## H/Si(110) surface, H-covered everywhere but the reaction site, reaction CH3* + H* → CH4(g) (recombinative desorption) at two bonded surface atoms (Si-CH3 and Ge-H), surface cell area 1.25 nm²
r²SCAN+rVV10 results
zero-point correction to the activation barrier: -0.08 eV
ZPE(separated products) − ZPE(initial state): 0.00 eV

## the transition state of the gas-phase ligand exchange TiBr4 + SiH2I2 → TiBr3I + SiH2BrI, singlet path
ωB97X-D3(BJ) results
r(Si–Br) for the bond being formed: 2.44 Å
Mayer bond index for the forming Si-Br bond: 0.72

## gaseous Ir(O2CH), name: (formato)iridium
binary-encounter-Bethe (BEB) theory on Hartree-Fock orbitals with an ωB97M-V threshold results
remark: not checked against measurements; Hartree-Fock's electronic state may differ from DFT's; a ground state's spin is unsure
electron-impact ionization rate constant (Maxwellian EEDF, Te = 2 eV): 3.4e-16 m³/s
electron-impact ionization rate constant (Maxwellian EEDF, Te = 3 eV): 2.5e-15 m³/s
electron-impact ionization rate constant (Maxwellian EEDF, Te = 5 eV): 1.5e-14 m³/s
electron-impact ionization rate constant (Maxwellian EEDF, Te = 10 eV): 7.5e-14 m³/s

## a-InGaZnO4 (6.9 OH/nm²), reacted TaCl5 (split into Cl4Ta (on In and O) and Cl (on Ga)), at a coverage of 0.86/nm²
r²SCAN on r²SCAN+rVV10 geometries results
remark: one small patch, and a learned potential made the glass; the surface is metastable, as it has a lower form; other products may be lower
adsorbate-induced vacuum level shift relative to the adsorbate-free surface: 1.25 eV

## ZrO2:Mg (Pca2₁, 6.25% cation-site substitution, 3.12% of O sites vacant for charge balance), biaxially strained (+2%) (001) film, one Zr30Mg2O62 special quasi-random supercell, monodomain state, direction 1 the long axis and direction 3 the polar axis, with P measured from fluorite
DFT (r2SCAN) results
remark: not checked against measurements; the polar phase is strongly distorted
clamped-film piezoelectric coefficient d33,f along the film normal: -7.08 pm/V

## T-phase (P42/nmc) Hf0.5Zr0.5O2 (112) film with 8 layers of metal ions and vacuum on both sides, indices based on a 3.6 × 3.6 × 5.2 Å unit cell, alternating Hf/Zr layers, 3 extra O (peroxo) per 37 Å² on each side
PBEsol on r²SCAN+rVV10 geometries results
remark: not checked against measurements; it may have no barrier to the lower form; rough, as the bare film leaves this phase; only metastable
ΔE_rxn for bare film + O2 → surface peroxide, per O added (negative if exothermic): 0.355 eV

## an antiparallel bilayer of InSe in AbbA AccA stacking, sites lettered from the bottom, anions in capitals
optB86b-vdW results
remark: not checked against measurements; sensitive to the choice of valence shells
energy relative to AbbA BaaB stacking: 87.58 meV per unit cell
perpendicular distance between facing atomic planes of neighbouring layers: 3.761 Å

## C54 TiSi2 (space group Fddd), Ta migration by the vacancy mechanism, path: the lowest for long-range travel, on Ti's site, paired with a vacancy of Ti
DFT-PBEsol results
remark: a rival form or path lies close; not checked against measurements
lowest principal value of the migration dipole tensor, P_saddle − ⟨P_ground⟩ with the ground state averaged over its orientations (positive when it dilates the lattice): -0.2 eV
intermediate principal component of the activation elastic dipole, saddle point minus orientation-averaged ground state (positive if it expands the crystal): 9.4 eV
max. principal value of the migration dipole tensor, transition state minus orientational average of the ground state (> 0 for expansion): 16.9 eV

## interstitial O in a stack of amorphous HfO2 between TaN(001) electrodes with 4.8 more O per nm², 1.9 Å from the electrode's outer plane at interface 2, 8.0×10¹³ per cm²
DFT-PBEsol results
remark: one site in one model
number of electrons transferred from the defect to the electrode (Bader): -1.07
Bader effective charge of the O atom (negative = electrons gained): -1.21 e

## gaseous BCl(NEt2), name: chloro(diethylamido)boron
binary-encounter-Bethe (BEB) theory on Hartree-Fock orbitals with an ωB97M-V threshold results
remark: not checked against measurements
electron-impact ionization rate constant (Maxwellian EEDF, Te = 2 eV): 5e-16 m³/s
electron-impact ionization rate constant (Maxwellian EEDF, Te = 3 eV): 3.4e-15 m³/s
electron-impact ionization rate constant (Maxwellian EEDF, Te = 5 eV): 2.1e-14 m³/s
electron-impact ionization rate constant (Maxwellian EEDF, Te = 10 eV): 1.1e-13 m³/s

## CaCdGe (space group #189), r2SCAN-relaxed structure
r²SCAN + Boltzmann transport with a constant relaxation time results
remark: this method missed its lab check on Hall coefficients for a constant mean free path; its Fermi surface is small, so slight doping could change this greatly; a component's sign depends on the scattering that is assumed
ordinary Hall coefficient for B ∥ a and ωcτ ≪ 1 at 295 K (RH < 0 for electrons): -36.2 ×10⁻¹⁰ m³/C
295 K low-field ordinary Hall coefficient (B along c, electrons negative, holes positive): -104 ×10⁻¹⁰ m³/C
295 K ordinary Hall coeff. (low field, avg. over directions, − for electrons, + for holes): -58.7 ×10⁻¹⁰ m³/C

## α-quartz silicon(IV) oxide, Te_O center, charge 0, atom: O with 2 Si at 1.61 to 1.63 Å, 3.5 Å from the defect
r²SCAN ΔSCF results
remark: such values missed their lab check
O 1s binding energy shift with respect to the pristine bulk: -0.05 eV
O 1s BE shift due to initial-state effects, relative to the perfect lattice: 0.19 eV
final-state contribution to the O 1s core-level shift relative to the perfect crystal: -0.24 eV

## aqueous equilibrium [TiO(H2O)5]²⁺ + HSO4⁻ + H⁺ ⇌ [Ti(SO4)(H2O)5]²⁺ + H2O, ligand, in any protonation state: sulfate
ωB97M-V/C-PCM//B3LYP-D4 with no outer waters and a literature proton hydration energy results
remark: not checked against measurements, and ωB97M-V/SMD's mean absolute error on binding constants is 8.1 log units
decadic logarithm of Keq at 25 °C: -17.4

## SiOH* dissociation to OH* + Si* at the (10-15) surface of ruthenium
r²SCAN+rVV10//rev-vdW-DF2 results
remark: not checked against measurements
reaction energy E_rxn, non-interacting separate adsorbates: -0.03 eV

## Mo (space group Im-3m), free-standing 0.6 nm diameter [110] nanowire, 8 atoms per repeat
DFT (r2SCAN) results
remark: not checked against measurements; magnetic here, unlike the bulk, perhaps spuriously
energy ΔE above the bulk crystalline phase (T = 0 K): 2.083 eV/atom
energy relative to bulk, normalised to the nominal surface area (T = 0 K): 3.18 J/m2

## amorphous indium gallium oxide with an atomic In:Ga ratio of 3:1, O atom (of a hydroxyl; neighbours In at 2.19 Å (which has 6 O), In at 2.29 Å (6 O), In at 2.33 Å (6 O); H at 0.992 Å; 0.99 Å from the defect) at interstitial H (charge +1; as a hydroxyl; nearest metals In at 2.7 Å, In at 2.8 Å, In at 2.8 Å, In at 3.0 Å and In at 3.0 Å)
DFT (r2SCAN) results
remark: such values missed their lab check; a learned potential made the glass; includes a lasting rearrangement of the glass
¹⁷O quadrupolar coupling constant C_Q: -4.73 MHz
quadrupolar asymmetry: 0.10